Calculated properties

1. stishovite (SiO<sub>2</sub>): DFT-r2SCAN (remark: doubtful: it includes the strain energy of another functional's geometry) relative energy E<sub>rel</sub> (reference: C2/c structure) 123.1 meV atom⁻¹
2. O2 Sb1 [P4<sub>2</sub>/mnm]: SevenNet-0 (machine-learned potential) relative energy E<sub>rel</sub> (reference: C2/c structure) 148.2 meV atom⁻¹